DFT results

Within r2SCAN meta-GGA, monoclinic BaPt2SnSb [P2_1/m] is found to have an electrons per atom (filled shells, Ba 5p) of 6.0, a band centre from the Fermi level (filled shells, Ba 5p) of -13.63 eV, an electrons per atom (filled shells, Pt 5d) of 9.2, a band centre from the Fermi level (filled shells, Pt 5d) of -3.41 eV, an electrons per atom (filled shells, Sn 5s) of 1.6 and a band centre from the Fermi level (filled shells, Sn 5s) of -7.71 eV.